Computed values

Compound	Method	Remark	Segregation energy from the same defect in bulk RuAl (negative if bound) [eV]
diffusion of the Al vacancy along the Σ7 (321)[-111] symmetric tilt grain boundary in CsCl-type RuAl	DFT-r2SCAN	not checked against measurements; not relaxed in its magnetic state	-1.51